First-principles data

| Crystal | Symmetry | System | observed | Method | Remark | Result |
|---|---|---|---|---|---|---|
| AuPd2Mn3 | Cmmm | (010)-oriented surface, 6.0 Å film | - | PBEsol | - | workfunction 4.51 eV |
| K2MgMnF6 | C2/m | (110) surface, 9.3 Å film | - | PBE | - | E_vac − E_VBM 3.63 eV |
| Fe5Mn | P2/m | (100)-oriented surface, 9.6 Å film | - | PBEsol | doubtful | surface energy σ 3.13 J/m2 |
| NiAl4 | R-3m | - | - | PBE | - | mean atomic volume 14.9 Å^3/atom |
| chalcopyrite CuInS2 | I-42d | (110) surface, 7.8 Å film | CuInS2 (chalcopyrite, I-42d): electron affinity 4.04 eV | PBE | - | conduction band minimum below the vacuum level 4.17 eV |
| MoWS2Te2 | Cm | - | - | LDA | - | calculated band gap 0.81 eV |
| Al3As2Sb | I-4m2 | - | - | MS2 | - | harmonic mean of the directional hole effective masses 0.266 mₑ |
| GaInAsSb | R3m | (11-20)-oriented surface, 6.6 Å film | - | RPBE | doubtful: it includes the strain energy of another functional's geometry | surface energy σ 0.25 J/m2 |
| Zn2SeTe | P3m1 | (11-20)-oriented surface, 4.2 Å film | - | PET-OMat-S (machine-learned potential) | - | surface energy σ 0.16 J/m2 |
| BiSb3STeSe4 | Cm | - | - | MACE-MPA-0 (machine-learned potential) | doubtful: it includes the strain energy of another functional's geometry | formation energy referenced to the Cm phases of BiSb3STe5 and BiSb3SSe5 -7.387 meV atom⁻¹ |
| ramsdellite MnO2 | - | - | MnO2 (β, P42/mnm): band gap 0.26 eV | HSEsol | not the ground state | calculated band gap 3.11 eV |
| Zn3Cd2S3Te2 | R3m | Sb(Te) center (site 2 of 2), 1 in 8 | - | PET-OMat-S (machine-learned potential) | - | substitutional energy 1.40 eV |
| HfGeO4 | Cmmm | (100) surface, 13.1 Å film | - | PBEsol | - | average distance from each atom to its closest neighbor 1.905 Å; slab thickness between the outermost nuclei 12.60 Å; shortest interatomic contact 1.787 Å |
| WTaS3Se | P3m1 | Sb(Se) center, 1 in 4 | - | rev-vdW-DF2 | doubtful: it includes the strain energy of another functional's geometry | substitutional energy 2.30 eV |
| rutile MgF2 | P42/mnm | (100)-oriented surface, 6.9 Å film | - | PET-MAD-S 1.6 (machine-learned potential) | - | surface energy σ 0.87 J/m2 |
| Janus SnSSe | P3m1 | two-dimensional (2D) nanosheet, 2 layers | - | LDA | doubtful | E_vac − E_VBM 6.09 eV |
| ZrSi2 | Fddd | - | - | PBEsol | - | average DOS within approximately ±0.4 eV of the Fermi level 0.353 states/eV per atom |
| SnGe2Si3N8 | Pm | - | - | PET-OMat-S (machine-learned potential) | - | G_VRH 61.08 GPa; VRH-averaged elastic modulus E 163.0 GPa |
| Al3InO6 | R3 | - | - | LDA | - | calculated maximum bandgap in the neighbourhood of the Fermi energy 3.593 eV; calculated E_LUMO − E_HOMO 3.593 eV |
| rock-salt HfN | Fm-3m | (001)-oriented surface, 6.8 Å film | HfN (Fm-3m): work function 3.7 eV | PBE | - | workfunction 2.31 eV |
| MgCaF4 | Cmmm | Ag(Mg) center, 1 in 4 | - | PBE | - | net magnetic moment of the simulation cell (spin only) 1 μ_B; largest local magnetic moment (spin contribution) 0.547 μ_B |
| SnCd2O4 | - | (010)-cut slab, about 10 Å thick, with Zn for the outermost Cd | - | PBE | - | E_vac − E_VBM 6.79 eV |
| CoAgSrAs2 | P4/nmm | (100)-oriented surface, 8.7 Å film | - | PBE | - | average DOS within approximately ±0.2 eV of the Fermi level 0.688 states/eV per atom |
| Ge3Si3N8 | P-6 | - | - | MACE-MPA-0 (machine-learned potential) | - | formation energy -0.64 eV per atom |